Simulation summary

| crystal | symmetry | system | functional | remark | result |
|---|---|---|---|---|---|
| 4H-carborundum | - | carbon–titanium defect pair (C(i)–Ti(Si)), 4H polytype, charge 0, Cs symmetry, local vibrational mode: the highest of 3, mainly a stretch of C-C | RPBE at r²SCAN's lattice | - | harmonic wavenumber 1512 cm-1 |
| atomic nitrogen adsorbed as a layer on Ni(111) | - | periodic surface cell of 0.85 square nanometres | optB88-vdW//rev-vdW-DF2 | not checked against measurements; the surface itself rearranges | mean formation energy per adsorbate (9.4 per nm², against N2(g)) -0.05 eV |
| amorphous InGaZnO_x (In/Ga/Zn molar ratio 2/1/1) | - | O atom (bonded to 2 In, 1 Ga and 1 Zn; 2.98 Å from the defect) at an O vacancy (charge +2; the missing O was bonded to 3 In and 1 Zn; nearest metals Zn at 2.1 Å, In at 2.2 Å, In at 2.8 Å, In at 2.9 Å and Ga at 3.1 Å) | LAK on r²SCAN geometries | such values missed their lab check; a learned potential made the glass; includes a lasting rearrangement of the glass | quadrupole coupling C_Q of ¹⁷O 2.03 MHz |
| gaseous ZrF4(C2H4)⁻ | - | doublet, anion of: (ethylene)tetrafluorozirconium | ωB97X-D3(BJ) | - | Hirshfeld charge on the Zr atom 0.66 e; least positive Hirshfeld charge on one F atom -0.35 e; most positive Hirshfeld charge on one F atom -0.34 e; Hirshfeld charge on the ethylene ligand -0.28 e; Hirshfeld spin population on the Zr atom 0.24; lowest Hirshfeld spin population on one F atom 0.01 |
| amorphous Al2O3 with a surface fluorine density of 7.2 nm⁻² | - | surface Al atom (bonded to 3 O and F, and to C of the adsorbate; 1.4 Å below the adsorbate-free surface's top heavy atom) beside reacted GaMe3 (split into C2H6Ga (on F) and CH3 (on Al)), coverage 0.90 × 10¹⁴ cm⁻² | PBEsol ΔSCF on r²SCAN+rVV10 geometries | its lab check passed, but had no case like this; one small patch, and a learned potential made the glass; the surface is metastable, as it has a lower form; its calibration, in a metal, may not carry over; other products may be lower | core-level Al 2p3/2 binding energy (from the vacuum level of the adsorbate-free surface, calibrated to one measured line) 80.73 eV |
| gaseous Ti(O2CtBu)3(OtBu) | - | from the crystal with space group P21, 2 formula units per primitive cell | rev-vdW-DF2 | - | dipole moment 1.00 D; mean Ti-O bond length 2.060 Å |
| corundum-type gallia | - | arsenic dopant on an oxygen site, q = -1, without phonon-carrier scattering, orientational average | PBEsol (partly with r²SCAN force constants) + T-matrix and Boltzmann transport | the same calculation in r2SCAN missed its lab check on dopants that give free carriers; the defect's scattering is probably a little low | threshold defect concentration (lowering the lattice thermal conductivity at 300 K by 10%) 1.9e+19 cm⁻³; threshold defect concentration (lowering the lattice thermal conductivity at 300 K by 50%) 3.5e+20 cm⁻³ |
| As in place of one Si atom 2.1 Å below the Ru/Si-terminated CsCl-type RuSi(110) surface | - | - | rev-vdW-DF2 | this method missed its lab check on pure metals | substitution energy (As taken from gaseous AsH3 minus 3/2 H2, Si returned to solid Si) 0.59 eV; segregation energy (from the like site 4.2 Å deep, negative if this site is favored) 0.02 eV |
| tetragonal tantalum monoarsenide (TaAs) | I41md, No. 109 | - | RPBE on rescaled r²SCAN geometries | not checked against measurements | bulk ballistic conductance per area at 300 K (along [11-1]) 0.0249 ×10¹⁵ S/m² |
| the second transition state in the aqueous cleavage of the Si-Br bond of SiH2(SiH3)-Br (a cluster model of silicon after a halogen's etch) by water | - | 3 further explicit waters, in pure water, associative path; at this point: Si-Br breaks and H transfer | ωB97M-V/SMD//B3LYP-D4 | - | Si-Br Wiberg bond order (bond to the leaving group) 0.28; intrinsic atomic orbital charge on the central Si 0.72 e; intrinsic atomic orbital charge on the leaving Br -0.70 e |
| gas-phase dissociative ionization e⁻ + AsH2(SMe) → AsH2 + SMe⁺ + 2 e⁻ | - | - | ωB97M-V//ωB97X-D3(BJ) | not checked against measurements | thermochemical threshold energy at 0 K 11.62 eV |
| non-crystalline SiO2 with 4.1 surface OH groups per square nanometer | - | reaction [C2H3O2]* + Hf(NEtMe)4 → NEtMe* + [C2H3O2]Hf(NEtMe)3 (Hf(NEtMe)4 = tetrakis(ethylmethylamido)hafnium) at a full inhibitor layer of acetic acid (bound by AcOH + OH* → C2H3O2* + H2O; 3.4 per nm²), less one molecule per cell,, surface cell area 1.45 nm², p = 10 Pa | transition-state theory on optB88-vdW//r²SCAN+rVV10 | not checked against measurements; from a constrained structure, not a true saddle; one patch of a glass that a learned potential made; the slab has a lower form; with estimated vibrations | log10 of the net rate per site in s⁻¹, ignoring competing reactions (150 °C) -1.6; log10 of the net rate per site in s⁻¹, ignoring competing reactions (250 °C) -2.8; log10 of the net rate per site in s⁻¹, ignoring competing reactions (350 °C) -3.6 |
| amorphous InGaZnO4 quenched at 3 K/ps | - | Ga atom (bonded to 4 O; 3.33 Å from the defect) at an O vacancy holding one H (charge +1; as H on metal; the missing O was bonded to 2 In and 1 Ga; nearest metals Ga at 1.9 Å, In at 2.0 Å, In at 2.4 Å, Ga at 3.3 Å and Zn at 3.4 Å) | r2SCAN | not checked against measurements; a learned potential made the glass; without the cell's charged background, about 0.2 eV higher per unit of positive charge; with the core hole its sign may differ | initial-state Ga 1s binding-energy shift (relative to its element's mean in the defect-free film) 0.10 eV; initial-state Ga 1s binding-energy shift (relative to the same atom without the defect) 0.04 eV |
| N vacancy near the interface of Si3N4 on the polar faces of GaN | - | 1.5 Å into the amorphous Si3N4 from interface 1, the Ga face, (0001), of GaN against Si3N4, at a site bonded to 1 Ga + 2 Si, Fermi level at the VBM of GaN, against N2 molecules | r2SCAN | one site in one model; the defect moves or rebonds away from this site; not checked against measurements | formation energy (charge +1) 0.91 eV; formation energy (charge 0) 2.82 eV; formation energy (charge -1) 4.25 eV |
| HCOOH* → CHOH* + O* on Mo(110) already carrying 5.3 × 10¹⁴ Br adatoms/cm² | - | periodic surface cell of 1.12 square nanometres | r²SCAN+rVV10//rev-vdW-DF2 | not checked against measurements; the layer rearranges into a higher form than its reference, and a lower one may exist; an adsorbed state may be short-lived | reaction energy (each species adsorbed separately) -0.92 eV |
| w-AlN(0001) capacitor (Pt(111) electrodes, shorted, V = 0) | - | 12 cation planes in the film, lattice mismatch taken up by straining the fcc platinum, sharp-interface monodomain model | PBEsol on r²SCAN+rVV10 geometries | the same calculation in r2SCAN+rVV10 missed its lab check; an electrode reconstructed; includes any change in the interface's bonding | change in the electron barrier on polarization switching (pointing away from the electrode minus toward it) 0.06 eV |
| perovskite-phase BaSnO3 | - | (110) film at +2% biaxial strain, space group Ibam, pseudocubic axes a ≤ b | LDA | not checked against measurements | lattice constant a 4.099 Å; lattice constant b 4.099 Å; lattice constant c 4.167 Å; volume per formula unit 69.97 Å³; mean bond angle at the anions that join octahedra 174.0 degrees; largest deviation of a cell angle from 90° 1.9 degrees |
| NH2/NH-terminated amorphous Si3N4 (4.3 NH2/nm², 4.3 NH/nm²) | - | isopropoxodimethylaluminium adsorbed, 1.16 nm² periodic slab model | rev-vdW-DF2//r²SCAN+rVV10 | not checked against measurements; one patch of a glass that a learned potential made; the slab has a lower form | molecular adsorption energy (negative if bound) -1.76 eV |
| isolated W adatom on NH-terminated TiN(111) (1 ML NH on the sites of the next N layer) | - | without surface reaction | RPBE | the same calculation in r2SCAN+rVV10 missed its lab check; rests on an intact structure that is metastable against reacting with the surface; an idealized termination | binding energy against the free atom (positive if bound) 3.74 eV |
| F atom transfer from adsorbed Al(CH3)F2 to the Al-terminated Al3Ti(110) surface, leaving Al(CH3)F* | - | - | rev-vdW-DF2 | - | Al-F distance in the transition state (breaking bond) 3.15 Å; magnitude of the transition state's imaginary frequency (rigid slab) 119 cm-1; net Bader charge on the adsorbate in the transition state -1.43 e; zero-point correction to the forward barrier -0.02 eV |
| gas-phase ion-pair formation e⁻ + SnH2(iPr) → SnH2⁻ + iPr⁺ + e⁻ | - | - | r²SCAN-D4//ωB97X-D3(BJ) | not checked against measurements | thermochemical threshold energy at 0 K 7.41 eV |
| an isolated pair of neutral K and V atoms | - | lowest electronic state found, classical scattering by the repulsive part of the potential, by centre-of-mass energy | scalar-relativistic LDA | not checked against measurements | momentum-transfer cross section (at 100 eV) 3.27 Å²; momentum-transfer cross section (at 300 eV) 1.89 Å²; momentum-transfer cross section (at 1000 eV) 0.949 Å²; momentum-transfer cross section (at 3000 eV) 0.439 Å² |
| elemental silicon (Si) | - | carbon interstitial defect, neutral defects at 1e20 cm⁻³ | r²SCAN + T-matrix and Boltzmann transport | this method missed its lab check; rough, as its electronic state depends on the k-points; rough, as an atom is too loosely held to be harmonic | mean phonon-defect scattering rate (1 THz) 0.56 ns⁻¹; mean phonon-defect scattering rate (1.5 THz) 3.8 ns⁻¹; mean phonon-defect scattering rate (2 THz) 21 ns⁻¹; mean phonon-defect scattering rate (3 THz) 290 ns⁻¹; mean phonon-defect scattering rate (4 THz) 140 ns⁻¹; mean phonon-defect scattering rate (6 THz) 110 ns⁻¹ |
| free-standing Hf0.5Zr0.5O2 slab (parent phase: tetragonal P42/nmc, orientation: (101), cation layers: 5) | - | Miller indices referred to a 3.6 × 3.6 × 5.2 Å cell, alternating Hf and Zr planes, 4 H2O adsorbed per 45 Å² cell on each surface | r²SCAN+rVV10 | not checked against measurements; it may have no barrier to the lower form; sensitive to the arrangement of H; only metastable | magnitude of the difference between its faces' vacuum levels 0.03 eV; change in ionisation energy from the bare film (from the bulk band edge, mean of both faces) -1.86 eV |
| amorphous InGaZnO_x (In/Ga/Zn molar ratio 1/4/1) | - | Zn atom (neighbours O at 1.89, 1.89, 2.15 and 2.32 Å; nearest metal Ga at 2.79 Å; 4.29 Å from the defect) at an O vacancy (charge +1; the missing O was bonded to 1 In and 2 Ga; nearest metals Ga at 1.7 Å, Ga at 2.2 Å, In at 2.5 Å, Ga at 3.1 Å and Ga at 3.4 Å) | HSE06 on r²SCAN geometries | not checked against measurements; a learned potential made the glass; the isotropic part lacks core polarization; this form is never the stable one in HSE06 | isotropic ⁶⁷Zn hyperfine coupling 14.7 MHz; principal ⁶⁷Zn hyperfine value (smallest in size) 14.1 MHz; principal ⁶⁷Zn hyperfine value (middle in size) 14.6 MHz; principal ⁶⁷Zn hyperfine value (largest in size) 15.3 MHz |
| hexagonal zirconium(III) bromide (ZrBr3) | P63/mcm, No. 193 | - | rev-vdW-DF2 | has imaginary modes; open d shells are described poorly without a U | shortest Br-Zr distance 2.700 Å; shortest Zr-Zr distance 3.096 Å |
| polar orthorhombic (Pca21) HfO2 with La on 6.25% of the cation sites, Sc on 6.25% of the cation sites and compensating vacancies on 3.12% of the O sites | - | stress-free, one quasi-random Hf28La2Sc2O62 cell, uniform polarization reversal with the polar and spacer layers swapping roles | r2SCAN | the same calculation in r2SCAN+rVV10 missed its lab check; real films switch at far lower fields | intrinsic coercive field from the path's steepest slope (forward) 13.4 MV/cm; intrinsic coercive field from the path's steepest slope (backward) 11.2 MV/cm |
| native oxide of molybdenum, modeled as amorphous MoO3 with 4.1 OH per nm² | - | reaction O-H* + HfCl4 → O-HfCl3* + HCl at a full inhibitor layer of 3-hexyne (bound by hexyne + H* → C6H11*; 2.7 per nm²), surface cell area 1.46 nm², p = 10 Pa | transition-state theory on r²SCAN+rVV10 | not checked against measurements; from a constrained structure, not a true saddle; one patch of a glass that a learned potential made; the products lie above the transition state; with estimated vibrations | log10 of the net rate per site in s⁻¹, ignoring competing reactions (150 °C) -3.5; log10 of the net rate per site in s⁻¹, ignoring competing reactions (250 °C) -2.3; log10 of the net rate per site in s⁻¹, ignoring competing reactions (350 °C) -1.5 |
| initially clean monoclinic ZrO2(-111) with 3.0 × 10¹⁴ O atoms per cm² replaced, each by 2 Br atoms | - | in-plane supercell area: 1.33 nm2 | rev-vdW-DF2//r²SCAN+rVV10 | - | shift of the vacuum level from the unmodified surface (against the potential deep in the slab) 1.09 eV |
| gas-phase dissociative electron attachment e⁻ + GeH2(iPr) → GeH2 + iPr⁻ | - | - | PBE0-D3(BJ)//ωB97X-D3(BJ) | not checked against measurements | thermochemical threshold energy at 0 K 2.30 eV |
| gas-phase reaction GaMe2(NEtMe) → GaHMe2 + MeN=CHMe | - | - | transition-state theory on ωB97M-V//PBE0-D3(BJ) | not checked against measurements | log10 of the high-pressure rate constant in s⁻¹ (200 °C) -4.2; log10 of the high-pressure rate constant in s⁻¹ (300 °C) -1.2; log10 of the high-pressure rate constant in s⁻¹ (400 °C) 1.0 |
| an O vacancy near the interface of SiO2 on 4H-SiC(11-20) | - | 4.0 Å into the amorphous SiO2 from interface 2, at a site bonded to 2 Si | TASK | one site in one model; a metastable level in HSE06; not converged with the cell's size; the same calculation in HSE06 missed its lab check | transition level above valence band of 4H-SiC (+2/+1) 0.74 eV |